Crystal, Symmetry, System, Functional, Remark, γ_surf [J m-2]
CoTi(1 1 0) slab, Pm-3m, 12.5 Å film, r2SCAN, doubtful: it includes the strain energy of another functional's geometry, 1.78
Ge2ScSbTe5(0 1 0) slab, Cm, 11.9 Å film, r2SCAN, doubtful: it includes the strain energy of another functional's geometry, 0.12
ordered Zr0.5Ti0.5Si2(0 1 0) slab, Amm2, 3.6 Å film, PBEsol, -, 2.24
rutile germania(0 0 1) slab, -, 7.2 Å film, revTPSS, doubtful: it includes the strain energy of another functional's geometry, 2.22